| formula | case | functional | remark | result |
|---|---|---|---|---|
| surface reaction HCl* + O* → OH* + Cl* on the Co/Si-terminated CoSi(100) surface | - | harmonic transition-state theory on optB88-vdW//rev-vdW-DF2 | the same calculation in rev-vdW-DF2 missed its lab check on barriers; no saddle, as the path falls straight to the products | 200 °C forward rate constant per site at unit coverages, log10(k/s⁻¹) 10.7; 300 °C forward rate constant per site at unit coverages, log10(k/s⁻¹) 10.9; 400 °C forward rate constant per site at unit coverages, log10(k/s⁻¹) 11.1; log10 kb (s⁻¹ per site, unit coverages) at 300 °C 3.0 |
| reaction MoH2Cp2* → MoH2(Cp)* + (Cp)* on Mo(110) precovered with 6.8 O per nm² | cell cross-section 1.75 nm^2 | harmonic transition-state theory on rev-vdW-DF2 | this method missed its lab check on clean surfaces' barriers; may be too fast, as any rise to the separated fragments isn't counted | 200 °C forward rate constant, log10(k/s⁻¹) 12.4; 300 °C forward rate constant, log10(k/s⁻¹) 12.5; 400 °C forward rate constant, log10(k/s⁻¹) 12.6; log10(reaction probability per collision from the gas) at 300 °C, site blocking by the layer ignored 0.0 |
| elementary step CHC* + * → CH* + C* on Ru(10-11) | - | harmonic transition-state theory on rev-vdW-DF2 | this method missed its lab check on barriers | 200 °C forward rate constant, log10(k/s⁻¹) 7.7; 300 °C forward rate constant, log10(k/s⁻¹) 8.6; 400 °C forward rate constant, log10(k/s⁻¹) 9.2; log10 kb (s⁻¹ per site, unit coverages) at 300 °C -0.8 |
| formation of surface-bound EtCp and one O adatom from the adsorbed ring species cyclo[C(CH2CH3)(O)CHCHCHCH] on Ir(111) | - | harmonic transition-state theory on r²SCAN+rVV10//rev-vdW-DF2 | the same calculation in rev-vdW-DF2 missed its lab check on barriers | 200 °C forward rate constant, log10(k/s⁻¹) 3.8; 300 °C forward rate constant, log10(k/s⁻¹) 5.5; 400 °C forward rate constant, log10(k/s⁻¹) 6.6; log10 kb (s⁻¹ per site, unit coverages) at 300 °C 0.3 |
| cyclo[C(CCHO)CCHCHCH]* → cyclo[C(CCH)CCHCHCH]* + O* on Rh(211) | - | harmonic transition-state theory on RPBE//rev-vdW-DF2 | - | 200 °C forward rate constant, log10(k/s⁻¹) -0.1; 300 °C forward rate constant, log10(k/s⁻¹) 2.3; 400 °C forward rate constant, log10(k/s⁻¹) 3.9; log10 kb (s⁻¹ per site, unit coverages) at 300 °C -0.6 |
| CH2CN* decomposition to CH2* + CN* on an Si-terminated IrSi(011) slab with axes labelled so that b < a < c | - | harmonic transition-state theory on optB88-vdW//rev-vdW-DF2 | the same calculation in rev-vdW-DF2 missed its lab check on barriers; the barrier may be far too high, as the path may not begin at the reactant's lowest pose | 200 °C forward rate constant, log10(k/s⁻¹) -2.7; 300 °C forward rate constant, log10(k/s⁻¹) 0.0; 400 °C forward rate constant, log10(k/s⁻¹) 1.8; log10 kb (s⁻¹ per site, unit coverages) at 300 °C 5.1 |
| the reaction SiH2N(CH3)2* → N(CH3)2* + SiH2* on Si/Ti-terminated C54-TiSi2(131) (axes a < b < c) | - | harmonic transition-state theory on optB88-vdW//rev-vdW-DF2 | the same calculation in rev-vdW-DF2 missed its lab check on barriers | 200 °C forward rate constant, log10(k/s⁻¹) 10.4; 300 °C forward rate constant, log10(k/s⁻¹) 10.9; 400 °C forward rate constant, log10(k/s⁻¹) 11.3; log10 kb (s⁻¹ per site, unit coverages) at 300 °C 9.3 |
| elementary step CHCHCCHO* + * → CHCHCCO* + H* on Cu(111) | - | harmonic transition-state theory on optB88-vdW//rev-vdW-DF2 | the same calculation in rev-vdW-DF2 missed its lab check on barriers | 200 °C forward rate constant, log10(k/s⁻¹) 4.0; 300 °C forward rate constant, log10(k/s⁻¹) 5.7; 400 °C forward rate constant, log10(k/s⁻¹) 6.9; log10 kb (s⁻¹ per site, unit coverages) at 300 °C 7.3 |
| elementary step SiCl3N(CH3)2* + * → SiCl2N(CH3)2* + Cl* on TaSi2(10-12) with Si termination | - | harmonic transition-state theory on r²SCAN+rVV10//rev-vdW-DF2 | the same calculation in rev-vdW-DF2 missed its lab check on barriers | 200 °C forward rate constant, log10(k/s⁻¹) 5.8; 300 °C forward rate constant, log10(k/s⁻¹) 6.8; 400 °C forward rate constant, log10(k/s⁻¹) 7.5; log10 kb (s⁻¹ per site, unit coverages) at 300 °C -5.4; log10 of the reactive sticking coefficient at 300 °C -4.9 |
| MoO(OH)Cl* → MoOCl* + OH* on the Mo/N-terminated β-Mo2N(001) surface | - | harmonic transition-state theory on r²SCAN+rVV10//rev-vdW-DF2 | the same calculation in rev-vdW-DF2 missed its lab check on barriers | 200 °C forward rate constant, log10(k/s⁻¹) 5.8; 300 °C forward rate constant, log10(k/s⁻¹) 7.0; 400 °C forward rate constant, log10(k/s⁻¹) 7.9; log10 kb (s⁻¹ per site, unit coverages) at 300 °C 9.4 |
| RhSi(011) surface process RhCl(CO)2* + SiH3* → Rh(CO)2* + SiH3Cl* (terminating layer Si, MnP-type crystal, axis order b < a < c) | - | harmonic transition-state theory on r²SCAN+rVV10//rev-vdW-DF2 | the same calculation in rev-vdW-DF2 missed its lab check on barriers; further bonds break past the saddle | 200 °C forward rate constant per site at unit coverages, log10(k/s⁻¹) 3.4; 300 °C forward rate constant per site at unit coverages, log10(k/s⁻¹) 5.1; 400 °C forward rate constant per site at unit coverages, log10(k/s⁻¹) 6.4; log10 kb (s⁻¹ per site, unit coverages) at 300 °C 8.9 |
| the reaction Rh(CH2CHCH2)(CO)* → Rh(CO)* + CH2CHCH2* on Al/Rh-terminated RhAl(110) | - | harmonic transition-state theory on RPBE//rev-vdW-DF2 | close to its periodic image, so may depend on the cell's size | 200 °C forward rate constant, log10(k/s⁻¹) -0.7; 300 °C forward rate constant, log10(k/s⁻¹) 1.6; 400 °C forward rate constant, log10(k/s⁻¹) 3.2; log10 kb (s⁻¹ per site, unit coverages) at 300 °C 5.8 |